First-principles data

Q: What does r2SCAN+U give for rhombohedral Li2CaNiF6 (R3, rhombohedral)?
A: The atomic volume is 11 A^3/atom.